DFT results

[PBE] Pb2S2SnTe (#156), substitutional Bi impurity at the S site (Bi_S) (next to 6 Pb), 1/8 substitution (remark: doubtful): substitution energy = 1.92 eV
[rev-vdW-DF2] ZrTiS3Se (P3m1), Cl substituting for S (site 2 of 3), 1 in 12: substitution energy = -0.44 eV
[PBEsol] 4H-CSi, substitutional Al impurity at the Si site (Al_Si) (site 2 of 2), 1/16 substitution: substitution energy = 1.79 eV
[rev-vdW-DF2] In3NP2 (#156), substitutional Si impurity at the N site (Si_N), 1/4 substitution: substitution energy = 0.34 eV
[PBEsol] L12-ordered NiPt3, substitutional Mn impurity at the Ni site (Mn_Ni), 1/8 substitution (remark: doubtful): substitution energy = -1.02 eV
[MS2] ordered GeS0.25Se0.75, substitutional I impurity at the S site (I_S) in a sheet, 1/4 substitution (remark: doubtful: it includes the strain energy of another functional's geometry): substitution energy = 1.01 eV
[SevenNet-0 (machine-learned potential)] Bi4GeSnTe8 (#2), substitutional Br impurity at the Te site (Br_Te) (site 2 of 4), 1/16 substitution (remark: doubtful: it includes the strain energy of another functional's geometry): substitution energy = -0.65 eV
[PET-OMat-S (machine-learned potential)] Ga3AlAs2P2 (P1), Pb substituting for Ga (site 3 of 3), 1 in 12: substitution energy = 1.65 eV
[r2SCAN+D3(BJ)] Ga6N5P (#8), substitutional C impurity at the N site (C_N) (site 3 of 5), 1/10 substitution (remark: doubtful): substitution energy = 2.24 eV
[r2SCAN] ordered Sn0.1Si0.4Ge0.5 (#119), substitutional Al impurity at the Si site (Al_Si) (site 1 of 2), 1/12 substitution: substitution energy = 0.13 eV
[PBE] AlIn (R-3m), Zn substituting for In, 1 in 16: substitution energy = -0.14 eV
[PBEsol] ordered KCl0.75Br0.25 (#166), substitutional Ba impurity at the K site (Ba_K) (next to 6 Cl), biaxial ε∥ = +1% in (0001) ({111} in cubic indices), 1/16 substitution (remark: doubtful): substitution energy = 0.81 eV
[PBE] Sc5InN6 (P-3m1), Si substituting for N (site 3 of 3), 1 in 18 (remark: doubtful: it includes the strain energy of another functional's geometry): substitution energy = 6.66 eV
[PBEsol] C3Ge2Si4Sn (#8), substitutional Al impurity at the Si site (Al_Si) (site 4 of 4), 1/12 substitution: substitution energy = 0.12 eV
[PET-OMat-S (machine-learned potential)] AlNi (#123), substitutional Fe impurity at the Ni site (Fe_Ni), -1% (001) epitaxial strain, dopant fraction 1/16: substitution energy = 0.67 eV
[PET-OMAD-S (machine-learned potential)] zinc blende SZn (#216), substitutional N impurity at the S site (N_S), 1/16 substitution: substitution energy = 2.53 eV
[LDA] ordered Si0.5Ge0.125Sn0.375 (#8), substitutional Sb impurity at the Ge site (Sb_Ge), 1/4 substitution (remark: doubtful: it includes the strain energy of another functional's geometry): substitution energy = 0.65 eV
[PBE] Ta3NbO10 (Amm2), As substituting for O (site 3 of 6), 1 in 20 (remark: doubtful: it includes the strain energy of another functional's geometry): substitution energy = 5.81 eV
[r2SCAN] NiS (#164), substitutional Cl impurity at the S site (Cl_S), 1/18 substitution (remark: doubtful: it includes the strain energy of another functional's geometry): substitution energy = 0.27 eV
[LDA] trigonal Bi2Mg3, substitutional Cu impurity at the Mg site (Cu_Mg) (6-fold site), 1/18 substitution (remark: doubtful: it includes the strain energy of another functional's geometry): substitution energy = 2.30 eV
[RPBE] Ga3AlAs4 (P3m1), Sn substituting for Al, 1 in 4 (remark: doubtful: it includes the strain energy of another functional's geometry): substitution energy = 1.50 eV
[PBE] MoS2Se2Ta (#156), substitutional Sb impurity at the S site (Sb_S) (next to 3 Ta), 1/8 substitution (remark: doubtful: it includes the strain energy of another functional's geometry): substitution energy = 2.70 eV
[PBE] α-Ga4GeO8, substitutional Zn impurity at the Ga site (Zn_Ga) (6-fold site), 1/8 substitution: substitution energy = 2.91 eV
[PET-OMat-S (machine-learned potential)] Al2As3Ga4P3 (#156), substitutional Si impurity at the P site (Si_P) (site 3 of 3), 1/9 substitution: substitution energy = 1.61 eV
[PBEsol] C2Hf5N3 (#12), substitutional P impurity at the N site (P_N) (site 2 of 2), 1/9 substitution (remark: doubtful: it includes the strain energy of another functional's geometry): substitution energy = 3.38 eV
[PBE] WMoS4 (P-6m2), V substituting for W, 1 in 4 (remark: doubtful: it includes the strain energy of another functional's geometry): substitution energy = -0.08 eV
[SevenNet-l3i5 (machine-learned potential)] AlN6Sc2Y3 (#156), substitutional Ti impurity at the Sc site (Ti_Sc) (site 2 of 2), 1/6 substitution: substitution energy = 0.63 eV
[PBEsol] B3 AlSb, substitutional Sn impurity at the Sb site (Sn_Sb), 1/16 substitution: substitution energy = 1.02 eV
[r2SCAN] CoNiSi4 (#129), substitutional Ge impurity at the Si site (Ge_Si) (next to 2 Co, 2 Ni and 6 Si), 1/32 substitution: substitution energy = 0.74 eV
[SevenNet-0 (machine-learned potential)] C6SiSn5 (#157), substitutional N impurity at the C site (N_C) (site 3 of 3), 1/18 substitution: substitution energy = -1.44 eV
[LDA] NbSe2TaTe2 (#187), substitutional Bi impurity at the Se site (Bi_Se), 1/8 substitution (remark: doubtful: it includes the strain energy of another functional's geometry): substitution energy = 2.05 eV
[rev-vdW-DF2] AsNaSr (#189), substitutional Te impurity at the As site (Te_As) (next to 6 Na and 3 Sr), 1/9 substitution (remark: doubtful: it includes the strain energy of another functional's geometry): substitution energy = 0.30 eV